Calculated properties

We ran r2SCAN+U on NbTiO4 (C2/m) and found that its electron mass (along b) is 0.99 m_e, its electron mass (at 6° from a) is 3.9 m_e and its electron mass (at 6° from the normal to the ab plane) is 4.8 m_e.
When BaAuHF6 (P-1) is calculated with r2SCAN, the electron mass (at 11° from [110]) is 3.1 m_e and the electron mass (at 10° from [101]) is 3.5 m_e.
When FrNi(SeO4)2 (P-1) is calculated with r2SCAN+U, the electron mass (at 5° from [110]) is 3.2 m_e and the electron mass (at 24° from [1−10]) is 27 m_e.
We ran r2SCAN on ZnV2S4 (Ima2) and found that its electron mass (along c) is 5.7 m_e, its electron mass (along a) is 6.8 m_e and its electron mass (along b) is 10 m_e.
We ran r2SCAN+rVV10 on RbCs2OF (Cmcm) and found that its electron mass (along c) is 0.38 m_e, its electron mass (along a) is 0.47 m_e and its electron mass (along b) is 0.49 m_e.
When GdRbP2S6 (P-1) is calculated with r2SCAN+rVV10, the electron mass (at 6° from [011]) is 25 m_e.
When LiCuIn2Te4 (I-4) is calculated with r2SCAN+rVV10, the electron mass (in the ab plane) is 0.13 m_e and the electron mass (along c) is 0.17 m_e.
We ran r2SCAN+rVV10 on C19H13ClN2O2 (P-1) and found that its electron mass (at 7° from [1−10]) is 7.9 m_e and its electron mass (at 22° from [110]) is 10 m_e.
When MnLiP4O12 (P1) is calculated with r2SCAN+U, the electron mass (along [110]) is 3.2 m_e.
We ran r2SCAN on Pa2Y5O12 (C2/m) and found that its electron mass (along b) is 4.3 m_e.
When V4TlO8 (Cm) is calculated with r2SCAN+U, the electron mass (along b) is 3.4 m_e, the electron mass (along a) is 6.2 m_e and the electron mass (normal to the ab plane) is 9.2 m_e.
When Ni6O7 (P-1) is calculated with r2SCAN+U, the electron mass (at 5° from the normal to the ac plane) is 1.0 m_e and the electron mass (at 5° from a) is 4.0 m_e.
We ran r2SCAN on AmTeO5 (P-1) and found that its electron mass (at 16° from a) is 15 m_e and its electron mass (at 20° from [1−10]) is 35 m_e.
When FeRbTe2 (C2/c) is calculated with r2SCAN+rVV10, the electron mass (at 3° from a) is 2.1 m_e, the electron mass (along b) is 2.9 m_e and the electron mass (at 3° from the normal to the ab plane) is 3.6 m_e.
We ran r2SCAN+rVV10 on Li3SO4H (P21/m) and found that its electron mass (at 9° from [10−1]) is 0.98 m_e, its electron mass (along b) is 1.1 m_e and its electron mass (at 21° from the normal to the bc plane) is 3.7 m_e.
We ran r2SCAN on PbLiRbF6 (P-31c) and found that its electron mass (in the ab plane) is 1.1 m_e and its electron mass (along c) is 1.7 m_e.
We ran r2SCAN on PtAgF6 (P-1) and found that its electron mass (at 34° from b) is 10 m_e, its electron mass (at 32° from the normal to the ab plane) is 12 m_e and its electron mass (at 16° from the normal to the bc plane) is 23 m_e.
When ZrFeSbO6 (P312) is calculated with r2SCAN+U, the electron mass (in the ab plane) is 3.2 m_e and the electron mass (along c) is 12 m_e.
We ran r2SCAN on CoCuS2 (P21/m) and found that its electron mass (at 5° from the normal to the ab plane) is 0.49 m_e, its electron mass (along b) is 0.56 m_e and its electron mass (at 5° from a) is 0.65 m_e.
When CuSrLiO2 (P2/c) is calculated with r2SCAN, the electron mass (at 12° from [101]) is 0.39 m_e, the electron mass (at 9° from [10−1]) is 0.94 m_e and the electron mass (along b) is 1.1 m_e.
When TaSr2N3 (Cmc21) is calculated with r2SCAN, the electron mass (along b) is 0.48 m_e, the electron mass (along a) is 0.59 m_e and the electron mass (along c) is 0.63 m_e.
When Mn2Bi3O7 (Cm) is calculated with r2SCAN+U, the electron mass (at 12° from the normal to the bc plane) is 0.66 m_e, the electron mass (at 12° from c) is 1.1 m_e and the electron mass (along b) is 6.7 m_e.
When C16H2Br2F10N4 (P-1) is calculated with r2SCAN+rVV10, the electron mass (at 14° from b) is 8.1 m_e and the electron mass (at 15° from the normal to the bc plane) is 17 m_e.
When Pb2Cs3Br4Cl3 (Imm2) is calculated with r2SCAN+rVV10, the electron mass (along c) is 0.10 m_e and the electron mass (along a) is 0.97 m_e.
We ran r2SCAN+rVV10 on Hg2Br3F (C2/m) and found that its electron mass (at 7° from a) is 0.30 m_e and its electron mass (across that direction) is 0.52 m_e.
When Pd2Se3 (Pmmn) is calculated with r2SCAN+rVV10, the electron mass (along c) is 0.50 m_e, the electron mass (along a) is 0.78 m_e and the electron mass (along b) is 1.4 m_e.
When BaCF (C2/m) is calculated with r2SCAN, the electron mass (at 6° from a) is 0.60 m_e, the electron mass (along b) is 1.2 m_e and the electron mass (at 6° from the normal to the ab plane) is 1.3 m_e.
We ran r2SCAN on LaSeO3F (P21/c) and found that its electron mass (at 2° from the normal to the bc plane) is 1.5 m_e, its electron mass (along b) is 3.5 m_e and its electron mass (at 2° from c) is 5.1 m_e.
When Mg2SrRb3Cl9 (P-3m1) is calculated with r2SCAN+rVV10, the electron mass (in the ab plane) is 0.40 m_e and the electron mass (along c) is 0.39 m_e.
When Ti4O7 (P1) is calculated with r2SCAN+U, the electron mass (at 9° from b) is 4.7 m_e, the electron mass (at 23° from the normal to the bc plane) is 15 m_e and the electron mass (at 15° from the normal to the ab plane) is 26 m_e.
When NpScBiO6 (P-31c) is calculated with r2SCAN, the electron mass (in the ab plane) is 3.1 m_e and the electron mass (along c) is 1.4 m_e.
We ran r2SCAN on Nb2K4O7 (C2/m) and found that its electron mass (along b) is 0.59 m_e, its electron mass (at 11° from [101]) is 0.64 m_e and its electron mass (at 12° from [10−1]) is 0.75 m_e.